{"formula": "CuGaOS", "sg": "P2₁/c, no. 14", "case": "Si-for-Ga substitution, in the growth limit that most favours this defect", "xc": "r2SCAN with HSE06 band edges", "E_f(q = +1, E_F = E_VBM) [eV]": 1.33, "E_f(q = 0, E_F = E_VBM) [eV]": 2.64}